We ran PET-MAD-S 1.6 (machine-learned potential) on Be2Zn3SeSTe3 (Pm, No. 6) and found that its bulk modulus K is 56 GPa.
When a neutral Li vacancy (4-fold site) in LiH2N (C2) (32-atom cell, from the pure elements) is calculated with r2SCAN (remark: doubtful: it includes the strain energy of another functional's geometry), the formation energy is 4.00 eV.
When a SnPb2Si3Ge6(10-10) slab (P31m, No. 157) (thickness t = 6.2 Å) is calculated with LDA (remark: doubtful: it includes the strain energy of another functional's geometry), the E_surf is 0.71 J m⁻².
We ran PBE on GaAlAsSb (P3m1, No. 156) (remark: doubtful) and found that its G_VRH is 27.08 GPa, its Young's modulus (Voigt–Reuss–Hill average) is 69.47 GPa, its elastic constant C11 is 88.27 GPa, its elastic constant C12 is 45.57 GPa, its elastic constant C13 is 23.64 GPa and its elastic constant C33 is 117.5 GPa.
We ran PET-OMat-S (machine-learned potential) on the point defect P_Sn in Co3InSnS2 (R-3m, No. 166) (on 1 of 4 sublattice sites) and found that its ΔE_sub is 0.91 eV.
When AlB5N6 (Cm, No. 8) is calculated with HSE06@PBE, the calculated energy band gap is 3.97 eV.
We ran HSE06 on a neutral F interstitial in spinel ZnIn2O4 (Fd-3m) (28-atom cell) and found that its calculated HOMO-LUMO energy gap ΔE_HL is 0.000 eV.
We ran PBEsol on a Be2BiI(11-20) slab (P3m1, No. 156) (thickness t = 8.2 Å) (remark: doubtful: the cells may differ in a second way, such as a distortion that only some of them made, so their differences needn't come from the stated change) and found that its ionization potential is 4.18 eV.
We ran PBEsol on a PbRuO4(100) slab (P-42_1m, No. 113) (thickness t = 7.1 Å) and found that its E_surf is 0.48 J m⁻².
We ran PET-MAD-S 1.6 (machine-learned potential) on Hg2STe (R3m) and found that its cell volume per atom is 30.7 Å³ per atom.
When the neutral point defect V_Mg in MgCN2 (magnesium cyanamide) (R-3m, No. 166) (32-atom cell, chemical potentials of the pure elements) is calculated with MACE-MPA-0 (machine-learned potential), the formation energy is 5.55 eV.
We ran PBEsol on an ordered Zr0.5Ti0.5Si(100) slab (Pmn2_1, No. 31) (thickness t = 7.4 Å) and found that its E_surf is 2.08 J m⁻².
We ran LDA on La2GaAlO6 (I4/m) and found that its conduction-band effective mass is 0.60 m₀.
We ran PBE+D3 on a sheet of Ga2SeS (Cm) (4 layers) (remark: doubtful) and found that its ionization potential is 5.06 eV.
When an ultrathin sheet of Cr4O4Br3Cl is calculated with PBE+U, the net magnetization is 1.00 Bohr magnetons per atom.
When NbVN2 (P3m1) is calculated with PBEsol (remark: without LO-TO splitting), the maximum zone-center phonon frequency (no LO-TO splitting) is 657 cm-1.
We ran PBE on a Pt2Mo-type VNi2(010) slab (Immm, No. 71) (thickness t = 8.8 Å) and found that its vacuum work function is 4.00 eV.
We ran PBE0@PBE on the (11-20) surface of CdZnS2 (P3m1) (7.9 Å film) and found that its calculated minimum direct energy gap is 3.969 eV.
We ran PBE on a slab model of the (100) surface of Na2Au3 (~7 Å thick, outermost Au replaced by Ni) and found that its vacuum work function is 3.53 eV.
When the neutral point defect V_Al (next to 4 P) in Al3P2As (P3m1, No. 156) (24-atom cell, chemical potentials of the pure elements) is calculated with r2SCAN, the formation energy is 5.22 eV.
We ran PBE on the neutral point defect V_H (site 2 of 2) in LaYH6O6 (P-6, No. 174) (28-atom supercell) and found that its calculated largest E_g near the Fermi energy is 3.420 eV and its calculated HOMO-LUMO energy gap ΔE_HL is 0.267 eV.
When the neutral point defect V_Sb in InAlNSb (R3m, No. 160) (28-atom supercell) is calculated with LDA, the electronic DOS in a window of about ±0.4 eV centered on the Fermi energy is 0.210 states/eV per atom.
When the (0001) surface of Os (P63/mmc) (13.0 Å film) is calculated with PET-OMat-S (machine-learned potential), the E_surf is 2.73 J m⁻².
We ran PBE on HfZr2GeSi2N8 (Pm) and found that its calculated energy band gap is 2.06 eV.